Computed values

Calculations on a V_O–S complex near the a-Al$_{2}$O$_{3}$/β-Ga$_{2}$O$_{3}$(-201) interface (distance from interface 1 into the amorphous Al$_{2}$O$_{3}$: 1.1 Å) with HISS (remark: one site in one model; a metastable level in HSE06; the same calculation in HSE06 missed its lab check) yield a transition level above valence band of β-Ga2O3 (+1/0) of 2.18 eV.

With r2SCAN meta-GGA, we obtain for interstitial H near the interface of amorphous SiO2 on β-Ga2O3(010) (5.3 Å into the β-Ga2O3 from interface 2, bonded to 1 O at charge +1, bonded to 1 O at charge -1) (remark: one site in one model; one charge is only metastable; the H stays a proton, with its electrons on the stack's own atoms; the same calculation in HSE06 missed its lab check) a transition level above valence band of β-Ga2O3 (+1/-1) of 3.27 eV.